First-principles data

transition-state theory on ωB97M-V//r2SCAN+rVV10 predicts that HfI4 adsorbed on a full inhibitor layer of butanethiol (bound by BuSH + OH* → C4H9S* + H2O; 3.3 per nm²) on amorphous HfO2 with 6.7 OH per nm² (1.19 nm² cell, gas at 10 Pa) (remark: not checked against measurements; one patch of a glass that a learned potential made; with estimated vibrations) has a log10(θ) at adsorption-desorption equilibrium for the intact molecule, 250 °C, reactions ignored of -0.2.
transition-state theory on optB88-vdW//r2SCAN+rVV10 predicts that (cyclopentadienyl)tris(dimethylamido)hafnium adsorbed on a full inhibitor layer of butylphosphonic acid (bound by BuPO3H2 → PC4H10O3* + ½ H2; 5.7 per nm²) on pristine Ru(0001) (1.57 nm² cell, gas at 10 Pa) (remark: not checked against measurements; the reference layer relaxed to a lower form; with estimated vibrations) has a log10(θ) at adsorption-desorption equilibrium for the intact molecule, 250 °C, reactions ignored of -6.6.
transition-state theory on rev-vdW-DF2//r2SCAN+rVV10 predicts that MoCl5 adsorbed on a full inhibitor layer of aniline (bound by aniline → C6H6N* + ½ H2; 2.0 per nm²) on pristine Co(0001) (1.47 nm² cell, gas at 10 Pa) (remark: not checked against measurements; the inhibitors move aside, over an unknown barrier; with estimated vibrations) has a log10(θ) at adsorption-desorption equilibrium for the intact molecule, 400 °C, reactions ignored of 0.0.
transition-state theory on ωB97M-V//r2SCAN+rVV10 gives H2 adsorbed on a full inhibitor layer of hexamethyldisilazane (bound by SiMe3(NHSiMe3) + H* → SiC3H9* + SiC3H11N; 2.8 per nm²) on amorphous SiO2 with 4.1×10¹⁴ OH/cm² (1.45 nm² cell, gas at 10 Pa) (remark: r2SCAN+rVV10 missed its lab check on layers' densities and losses; one patch of a glass that a learned potential made; the slab has a lower form) a log10(θ) at adsorption-desorption equilibrium for the intact molecule, 250 °C, reactions ignored of -6.5.